DFT results

According to transition-state theory on rev-vdW-DF2//r2SCAN+rVV10, the reaction O-H* + HfCl4 → O-HfCl3* + HCl on aminated monoclinic HfO2(001), with 3.8 bridging NH2 and 3.8 bridging OH per nm² (1.06 nm² cell, gas at 10 Pa) (remark: not checked against measurements; the slab has a lower form) has an activation energy from the local Arrhenius slope for gaseous product desorption at 250 °C of 0.45 eV and a log10 k$_{des}$ (k$_{des}$ in s⁻¹) for the gaseous product at 250 °C of 11.3. At the transition-state theory on rev-vdW-DF2//r2SCAN+rVV10 level, the reaction O-H* + RuCp2 → O-Ru(C5H5)* + CpH (RuCp2 = bis(cyclopentadienyl)ruthenium) on α-cristobalite SiO2(101) with 4.9 single silanols per nm² (1.63 nm² cell, gas at 10 Pa) (remark: not checked against measurements) shows an activation energy from the local Arrhenius slope for gaseous product desorption at 250 °C of 1.63 eV and a log10 k$_{des}$ (k$_{des}$ in s⁻¹) for the gaseous product at 250 °C of 3.0.